First-principles data

According to r²SCAN, La2Ni4Zn5 in Fmmm has an atomic volume of 16.8 Å³ per atom.
At the r²SCAN level, Cu13Ga2 in C2/m shows a bulk modulus B0 of 155 GPa.
According to r²SCAN, the (001) face of CuAsSe in Pbcn has a surface formation energy of 0.39 J m⁻².
At the r²SCAN level, the (010) face of InO(OH) (indium oxyhydroxide) in Pmn21 shows a surface formation energy of 0.86 J m⁻².